formula  case  method  remark  result
Ga dangling bond (backed by three N) with added SH near the interface of Al2SiO5 on GaN(0001)  0.8 Å into the GaN from interface 1, the Ga face, (0001), of GaN against Al2SiO5  r²SCAN  one site in one model; a metastable level in HSE06; a lower structure may be missing; the passivant also bonds to other atoms; a nearby site is lower; a lower state of another sort isn't counted; includes a wider rearrangement of the stack; its depth differs with its charge; the same calculation in HSE06 missed its lab check  +2/+1 trap level above the GaN valence band edge 2.13 eV
oxygen vacancy with an added fluorine atom near the interface of SiO₂ deposited on the polar faces of GaN  1.4 Å into the amorphous SiO2 from interface 2, the N face, (000-1), of GaN against SiO2  HSE06  one site in one model; one charge is only metastable; its depth differs with its charge; this method missed its lab check  +1/-1 trap level above the GaN valence band edge 3.41 eV
Si on N's site with added H near the interface of Si3N4 on the polar faces of GaN  3.9 Å into the GaN from interface 1, the Ga face, (0001), of GaN against Si3N4  HISS  one site in one model; includes a wider rearrangement of the stack; its depth differs with its charge; the same calculation in HSE06 missed its lab check  +4/+3 trap level above the GaN valence band edge 1.96 eV; +3/+2 trap level above the GaN valence band edge 1.97 eV; +2/+1 trap level above the GaN valence band edge 2.76 eV; +1/0 trap level above the GaN valence band edge 2.96 eV
vacant N site near the boundary between HfO₂ and GaN(0001)  0.9 Å into the GaN from interface 2, the N face, (000-1), of GaN against HfO2, at a site bonded to 3 Ga + 1 Hf  HISS  one site in one model; one charge is only metastable; the same calculation in HSE06 missed its lab check  -1/-2 trap level above the GaN valence band edge 4.32 eV; -1/-3 trap level above the GaN valence band edge 4.08 eV
an O vacancy with added 2 H near the interface of Al2O3 on GaN(0001)  4.8 Å into the amorphous Al2O3 from interface 1, the Ga face, (0001), of GaN against Al2O3  HSE06  one site in one model; this method missed its lab check  +2/0 trap level above the GaN valence band edge 2.75 eV